Formula, Space group, Method, Position of the reflectivity dip [nm], R at the reflectance dip [%]
tetragonal Ca2PdGa3Al4, "P-4m2, No. 115", r2SCAN, 650, 48
C49 HfSi2, "Cmcm, No. 63", r2SCAN, 390, 50
SrAgIn3, Cmcm, r2SCAN, 530, 55
orthorhombic Y3ScSb2, "Immm, No. 71", r²SCAN+rVV10, 580, 33
tetragonal CaLa2Pd4Al3, "P-4m2, No. 115", r2SCAN, 410, 35
cubic YScAgZn, "F-43m, No. 216", r2SCAN, 460, 30
monoclinic HgPtCl5, "C2/c, No. 15", r²SCAN+rVV10, 640, 14
orthorhombic FeNp2N3, "Immm, No. 71", r2SCAN, 570, 33
tetragonal La2Pd2Sn, "P4/mbm, No. 127", r2SCAN, 540, 41
tetragonal SrMgZnIn2, "I-4m2, No. 119", r2SCAN, 420, 51
trigonal NiScS2, "P3m1, No. 156", r2SCAN, 400, 29
rhombohedral YNi2CuGa4, "R-3m, No. 166", r2SCAN, 570, 42
tetragonal La4YCu5, "P4/mmm, No. 123", r2SCAN, 560, 47
Ni2SnTe2, P63/mmc, r²SCAN+rVV10, 620, 46
Sc2Ni, P-62m, r2SCAN, 490, 43
cubic NiPdZn2, "Fm-3m, No. 225", r2SCAN, 610, 48
Sc4MgIr3, R-3m, r2SCAN, 440, 34
hexagonal YScZn2Sn2, "P63/mmc, No. 194", r2SCAN, 390, 48
tetragonal CaLa2Mg3, "P4/mmm, No. 123", r2SCAN, 440, 54
monoclinic Na2Hf2ZrS6, "C2/m, No. 12", r2SCAN, 710, 7
monoclinic Sc4CoAu, "C2/c, No. 15", r2SCAN, 460, 43
cubic Mg2NiPd, "Fm-3m, No. 225", r2SCAN, 470, 52
LaCo2Ga9, P6/mmm, r2SCAN, 440, 54
MnAgZn, P4/nmm, r2SCAN, 510, 47